Calculated properties

ωB97M-V/SMD//B3LYP-D4 with 12 explicit outer waters plus a DLPNO-CCSD(T) correction found without them run on solution-phase equilibrium H3SiO4⁻ + [Al(H3SiO4)(H2O)5]²⁺ ⇌ [Al(H3SiO4)2(H2O)4]⁺ + H2O (solvent: water), ligand, in any protonation state: silicate (remark: the same calculation in ωB97M-V/SMD missed its lab check; the method's mean absolute error on like measurements is 2.3 log units) finished: log K for binding at 25 °C = 4.8
LC-ωPBE-D3(BJ)/SMD//B3LYP-D4 with no outer waters run on aqueous equilibrium [PbCl3]⁻ + Cl⁻ + H2O ⇌ [PbCl4(H2O)]²⁻ (remark: the same calculation in ωB97M-V/SMD missed its lab check; the method's mean absolute error on like measurements is 8.8 log units) finished: log K for binding at 25 °C = -5.7